First-principles data

We ran hybrid DFT (HSE06) on a hafnium-for-aluminum substitution complexed with a zirconium-for-aluminum substitution in wurtzite AlN (space group #186) (charge -1, spin 1/2, about Cs symmetry, nucleus: Al with 4 N at 1.83 to 1.90 Å, 3.22 Å from the atom with the most spin, mean of 2 alike) (remark: the isotropic part lacks core polarization) and found that its ²⁷Al principal hyperfine constant Aii (smallest in magnitude) is 21.7 MHz, its intermediate-magnitude principal value of the ²⁷Al hyperfine tensor is 21.9 MHz and its aluminum-27 A-tensor principal value with the largest magnitude is 25.8 MHz.
We ran hybrid DFT (HSE06) on F on O's site next to F on O's site in α-Al2O3 (space group R-3c) (charge -1, spin 1/2, about C1 symmetry, nucleus: Al with 1 F at 1.89 Å and 2 O at 1.89 to 1.93 Å, with the most spin) (remark: this charge is never the stable one; the isotropic part lacks core polarization) and found that its ²⁷Al principal hyperfine constant Aii (smallest in magnitude) is -26.5 MHz, its intermediate-magnitude principal value of the ²⁷Al hyperfine tensor is -35.3 MHz and its aluminum-27 A-tensor principal value with the largest magnitude is 71.0 MHz.